Simulation summary

| compound | symmetry | functional | density of electronic states g(E) within roughly 0.4 eV on either side of the Fermi level [states/eV per atom] | spin polarization near the Fermi level [%] | largest local magnetic moment (spin contribution) [μ_B] |
|---|---|---|---|---|---|
| NiCoFe4 | No. 10 | HSE12s | 0.273 | -18.41 | 3.525 |